First-principles data

crystal & case & theory & remark & harmonic Gibbs free energy of adsorption at 10 Pa and 200 °C [eV] & harmonic Gibbs free energy of adsorption at 10 Pa and 300 °C [eV] & harmonic Gibbs free energy of adsorption at 10 Pa and 400 °C [eV] \\
\hline
Al[CH3C(NCH3)2](CH$_{3}$)$_{2}$ adsorbed at the Al-terminated (100) facet of NiAl & Me-amd: N,N'-dimethylacetamidinate & rev-vdW-DF2 & this method missed its lab check on binding energies; some starts fell apart, so it may be short-lived & -1.33 & -0.96 & -0.60 \\